Ge3N4 [P-43m], temperature: 300 / Boltzmann equation in r2SCAN / average κ_L at 300 K (BTE, r2SCAN) 103.34 W/(m K) / smallest principal value of the lattice thermal conductivity tensor at 300 K calculated with the r²SCAN functional 103.3 W/(m K) / κ_L anisotropy (max/min) at 300 K from the r²SCAN phonon BTE 1.00 / average frequency-normalised phonon linewidth at 300 K (Boltzmann transport, r2SCAN) 0.31 % / coherence fraction κ_C/(κ_P + κ_C) at 300 K from r2SCAN BTE calculations 0.91 %
MgSi₈C₈ [P6̄m2, hexagonal], temperature: 300 / Boltzmann equation in r2SCAN / average κ_L at 300 K (BTE, r2SCAN) 91.17 W/(m K) / average frequency-normalised phonon linewidth at 300 K (Boltzmann transport, r2SCAN) 0.24 % / coherence fraction κ_C/(κ_P + κ_C) at 300 K from r2SCAN BTE calculations 1.25 %